r²SCAN50 predicts that Hg2SeTe (P3m1) has a theoretical minimum direct energy gap of 1.587 eV.
HSE06+D3(BJ) gives monoclinic calcium lead bromide (Ca2PbBr6) (C2/m, monoclinic) (+2.4% biaxial strain in (001), no Poisson relaxation) a theoretical minimum direct energy gap of 4.297 eV, a strain energy of 4.982 meV per atom and an average in-plane normal stress (+ tensile, − compressive) of 0.965 GPa.
evGW0@PBEsol predicts that ZnCd5S4Se2 (Cm) has a theoretical minimum direct energy gap of 1.832 eV.
HSEsol gives Zn5Se4Te (I-4m2) (-2% biaxial strain in the (100) plane) a theoretical minimum direct energy gap of 1.982 eV, a strain energy of 7.105 meV per atom and an average in-plane normal stress (+ tensile, − compressive) of -2.458 GPa.